DFT results

At the r²SCAN level, a neutral vacant selenium site (site 2 of 4) in Pb<sub>6</sub>SSe<sub>4</sub>Te [P1] (36-atom supercell, elemental reference states) shows a formation enthalpy of 2.54 eV.
At the PBEsol level, the (100) Ag<sub>2</sub>In<sub>3</sub> surface [C2/m] (d<sub>slab</sub> = 13.5 Å) shows an electronic DOS in a window of about ±0.2 eV centered on the Fermi energy of 0.389 states/eV per atom.
According to vdW-DF-cx, V<sub>2</sub>Rh<sub>2</sub>In [I4/mmm] (remark: doubtful: the average over energy may be far from the value at the Fermi level itself, and can even change the other way) has an electronic DOS in a window of about ±0.4 eV centered on the Fermi energy of 0.815 states/eV per atom.
According to optB88-vdW, a neutral vacant germanium site in LaTiGe<sub>3</sub> [P6<sub>3</sub>/mmc] (30-atom supercell, elemental reference states) (remark: doubtful: it includes the strain energy of another functional's geometry) has a formation enthalpy of 1.92 eV.
According to optPBE-vdW, the (11-20) surface of In3AlAs4 [P3m1] (10.5 Å film) (remark: doubtful: it includes the strain energy of another functional's geometry) has a surface energy σ of 0.52 J m⁻².
According to PBEsol, Fe<sub>14</sub>CoNi [I4/mmm] has a mean atomic volume of 11.0 A^3/atom.
At the WC level, substitutional indium on the tantalum site (11-fold site) in pentatantalum trisilicide (Ta<sub>5</sub>Si<sub>3</sub>) [Fmmm] (1/20 substitution) shows an electronic DOS in a window of about ±0.4 eV centered on the Fermi energy of 0.362 states/eV per atom.
At the HSE06 level, the (110) surface of V4CrMn [P4/mmm] (6.1 Å film) shows an electronic DOS in a window of about ±0.2 eV centered on the Fermi energy of 0.888 states/eV per atom.